Computed values

monoclinic hafnium oxide (space group P2$_1$/c), complex formed by a Sc-on-Hf substitution and a N-on-O substitution (Sc$_\text{Hf}$–N$_\text{O}$), charge +1, spin 1/2, on the O site with 3 Hf at a mean 2.08 Å, about C1 symmetry, nucleus: Hf with 7 O at 2.03 to 2.25 Å, 3.09 Å from the atom with the most spin | PBEsol on HSE06 geometries (remark: the isotropic part lacks core polarization) | ¹⁷⁷Hf isotropic hyperfine parameter a$_{iso}$ 28.7 MHz | dipolar ¹⁷⁷Hf hyperfine coupling constant T (A∥ = a$_{iso}$ + 2T) 2.97 MHz